[PBE+U] Eu6Ag16C [Im-3m]: formation energy = -0.17 eV per atom
[DFT-r2SCAN] Cd3Hg3SSe5 [Cm]: volume = 28.7 Å³ per atom
[HSE06@PBE] GaLuO3 [R3m]: theoretical smallest direct gap = 2.867 eV
[DFT-PBEsol] Rh2Pt7 [Fmmm]: lowest optical phonon at the zone centre (negative if imaginary) = 104.7 cm⁻¹